First-principles data

r2SCAN run on (111)-oriented CoPt7 surface (space group Fm-3m, No. 225), outermost layer 4 Pt, subsurface CoPt3 finished: work function Φ = 5.59 eV
r2SCAN run on (100)-oriented Pd5ZnP surface (space group P4/mmm, No. 123), outermost layer half a plane of Pd2Zn, subsurface Pd3P finished: work function Φ = 4.55 eV
r2SCAN run on Ba9Ge4O (space group I4/m), (100) surface, ending in BaO over Ge finished: work function Φ = 2.16 eV
r2SCAN run on (100)-oriented body-centered cubic La surface, outermost layer La, subsurface La finished: work function Φ = 2.65 eV [observed: La (P63/mmc): work function = 3.3 eV (thermal work function)]
r2SCAN run on (10-11)-oriented ScIr3Si7 surface (space group R-3c, No. 167), outermost layer IrSi, subsurface Sc finished: work function Φ = 4.47 eV
r2SCAN run on (110)-oriented HfTaFe4 surface (space group F-43m, No. 216), outermost layer half a plane of Fe, subsurface HfTaFe2 finished: work function Φ = 4.18 eV
r2SCAN run on (101)-oriented TiRh4Zn2Al surface (space group P4/mmm, No. 123), outermost layer half a plane of Zn, subsurface 2 Rh finished: work function Φ = 4.39 eV
r2SCAN run on (111)-oriented GdB12 surface (space group Fm-3m, No. 225), outermost layer 3 B, subsurface Gd finished: work function Φ = 4.57 eV